Simulation summary

formula  symmetry  method  result
monoclinic Al5BiP4  No. 4  r2SCAN+rVV10  density 3.49 g/cm³; energy relative to the most stable decomposition products 49 meV per atom; cohesive energy of the solid 4.08 eV per atom
Lu2VMnC3  Cm  PBEsol  density 9.36 g/cm³; energy relative to the most stable decomposition products 20 meV per atom; electronic density of states at the Fermi level N(EF) 0.32 per eV per atom
trigonal La2WO5(O2)  No. 143  r2SCAN+rVV10  density 7.31 g/cm³; energy relative to the most stable decomposition products 55 meV per atom; cohesive energy of the solid 6.62 eV per atom
monoclinic MnRhO2(SeO3)  No. 14  r2SCAN+U+rVV10  density 5.84 g/cm³; energy relative to the most stable decomposition products 30 meV per atom
FeCoP  Pnma  r2SCAN  density 7.50 g/cm³; energy relative to the most stable decomposition products -30 meV per atom; cohesive energy of the solid 4.69 eV per atom; electronic density of states at the Fermi level N(EF) 0.25 per eV per atom
Cs2Sn2Se3  P213  r2SCAN  density 4.40 g/cm³; energy relative to the most stable decomposition products 61 meV per atom; cohesive energy of the solid 3.10 eV per atom
monoclinic DyNiPtO4  No. 15  r2SCAN+U  density 10.02 g/cm³; energy relative to the most stable decomposition products 112 meV per atom; electronic density of states at the Fermi level N(EF) 0.36 per eV per atom
rhombohedral MgV2S3  No. 167  r2SCAN  density 3.76 g/cm³; energy relative to the most stable decomposition products 30 meV per atom; cohesive energy of the solid 4.73 eV per atom
monoclinic HgReO3  No. 11  r2SCAN+rVV10  density 8.22 g/cm³; energy relative to the most stable decomposition products 213 meV per atom; cohesive energy of the solid 4.67 eV per atom; electronic density of states at the Fermi level N(EF) 0.28 per eV per atom
orthorhombic Cr3TeSe2  No. 63  r2SCAN+rVV10  density 5.98 g/cm³; cohesive energy of the solid 3.75 eV per atom; electronic density of states at the Fermi level N(EF) 0.344 per eV per atom
orthorhombic InGa3O6  No. 61  r2SCAN  density 5.92 g/cm³; energy relative to the most stable decomposition products 42 meV per atom; cohesive energy of the solid 4.78 eV per atom
tetragonal Fe2MnAl  No. 123  r2SCAN  density 6.37 g/cm³; energy relative to the most stable decomposition products 37 meV per atom; cohesive energy of the solid 4.19 eV per atom; electronic density of states at the Fermi level N(EF) 0.59 per eV per atom